Calculated properties

Crystal & Symmetry & Theory & Remark & Result \\
\hline
VFeP & Pnma & r²SCAN & - & G 138.3 GPa; E-modulus 345 GPa \\
triclinic PtSe2Br6 & P-1 & rev-vdW-DF2 & the crystal is unstable & ΔE for Br(s) release -0.02 eV per Br atom \\